DFT results

Within r2SCAN, a (110)-oriented Au₂Ca₂Ba surface (space group #36) (8.3 Å film) (remark: doubtful) is found to have a DOS within ~0.2 eV of EF of 0.778 states/eV per atom. InRh₂U₂ (space group #127) was studied in PBEsol, where its DOS within ~0.2 eV of EF equals 2.304 states/eV per atom, its spin polarisation near the Fermi level equals 49.90 % and its maximum site-projected spin moment equals 1.176 μ_B. The (10-10) surface of Sc6RhAs2 (space group P-62m) (6.3 Å film) was studied in PBEsol, where its DOS within ~0.2 eV of EF equals 1.139 states/eV per atom. The (110) surface of Zr2NbIn (space group P4/mmm) (12.4 Å film) was studied in r2SCAN+D3(BJ), where its DOS within ~0.2 eV of EF equals 1.095 states/eV per atom. a (100)-oriented Rh₂ScSi surface (space group #139) (4.1 Å film) was studied in r2SCAN, where its DOS within ~0.2 eV of EF equals 0.521 states/eV per atom. Within WC, the (010) surface of TiTaAl4 (space group Cmcm) (6.1 Å film) is found to have a DOS within ~0.2 eV of EF of 0.512 states/eV per atom. A (101)-oriented film of platinum silicide (about 8 Å thick, with Pd for the outermost Pt) was studied in r2SCAN, where its DOS within ~0.2 eV of EF equals 0.428 states/eV per atom. a (110)-oriented CuNiY surface (space group #51) (9.4 Å film) was studied in r2SCAN (remark: doubtful), where its DOS within ~0.2 eV of EF equals 0.599 states/eV per atom. A (111)-oriented film of RhIr₃ (about 9 Å thick, with Co for the outermost Rh) was studied in HSE06, where its DOS within ~0.2 eV of EF equals 0.800 states/eV per atom, its spin polarisation near the Fermi level equals 2.73 % and its maximum site-projected spin moment equals 2.431 μ_B. Within optB86b-vdW, Al₄CuPdSc₂ (space group #38) is found to have a DOS within ~0.2 eV of EF of 0.327 states/eV per atom. Within HSE06, AlGa₄La₅ (space group #123) is found to have a DOS within ~0.2 eV of EF of 0.318 states/eV per atom. Within PBEsol, a (100)-oriented IrUSi₃ surface (space group #107) (4.1 Å film) is found to have a DOS within ~0.2 eV of EF of 1.467 states/eV per atom, a spin polarisation near the Fermi level of 71.10 % and a maximum site-projected spin moment of 1.828 μ_B. a (110)-oriented lanthanum antimonide surface (space group #123) (11.7 Å film) was studied in HSE06 (remark: doubtful), where its DOS within ~0.2 eV of EF equals 0.329 states/eV per atom. Within rMS-RPBEl, CoTeS (space group #156) is found to have a DOS within ~0.2 eV of EF of 0.444 states/eV per atom and an average Fermi velocity of 5.453 10⁵ m/s. Within HSE06, a (101̄0)-oriented SnInPd₄Ca₂ surface (space group #164) (7.9 Å film) (remark: doubtful) is found to have a DOS within ~0.2 eV of EF of 0.399 states/eV per atom. a (010)-oriented BiRhSr surface (space group #11) (9.0 Å film) was studied in r2SCAN+SOC, where its DOS within ~0.2 eV of EF equals 0.584 states/eV per atom.